| formula | system | functional | remark | EB(Cu 2p3/2) (EF = 0, calibrated to one experimental line) [eV] | ΔEB(Cu 2p3/2) relative to the substrate line [eV] |
|---|---|---|---|---|---|
| bare Cu(111) slab | surface Cu atom (bonded to 9 Cu, and to C of the adsorbate; 0.1 Å above the adsorbate-free surface's top heavy atom) beside reacted LaCp3 (split into C10H10La (on Cu) and C5H5 (on Cu)), coverage 1.14 per nm² | PBEsol ΔSCF on r2SCAN+rVV10 geometries | its lab check passed, but had no case like this; other products may be lower | 932.75 | -0.06 |